DFT results

Formula, Space group, Case, Method, Calculated band gap [eV], experiment
orthorhombic Ca2HfO4, Pbca, -, G0W0 with spin-orbit coupling, 6.91, -
cubic Hf6Zn6B, Fd-3m, nonmagnetic calculation, r2SCAN meta-GGA, 0.00, -
tetragonal Al2GeSe, I-42d, start: r²SCAN, GW (G0W0@r²SCAN), 2.11, -
orthorhombic CaIn2Se4, Cccm, -, r²SCAN+rVV10, 2.00, -
monoclinic NaGdI4, P2/c, -, HSE06 hybrid DFT, 3.83, -
Sr3Fe2TeO9, C2/m, -, HSE06 hybrid DFT, 3.97, -
Ge5As2Te8, P-3m1, -, HSE06 hybrid DFT, 0.24, -
orthorhombic Cs2ZnTe2, Ibam, -, HSE06 hybrid DFT, 3.03, -
Pt2CdSb, Pbcm, -, HSE06 with spin-orbit coupling, 0.00, -
tetragonal Ag16GaAl7B8O32, I-4, -, HSE06 hybrid DFT, 2.36, -
Y3GaN, Pm-3m, -, r2SCAN meta-GGA, 0.00, -
wurtz-stannite Cu2CdSiS4, -, -, DD-r²SCANH with spin-orbit coupling, 2.55, "band gap 2.45 eV (wurtz-stannite, 300 K, indirect)"
Ruddlesden-Popper Sr2HfO4, I4/mmm, -, r²SCAN+rVV10, 4.28, -
Ruddlesden-Popper BaGd2Mn2O7, P42/mnm, -, HSE06 hybrid DFT, 0.00, -
stannite CuZn2InS4, -, -, r²SCAN+rVV10, 1.21, -
hexagonal YbRe3O12, P63/m, -, HSE06 hybrid DFT, 4.50, -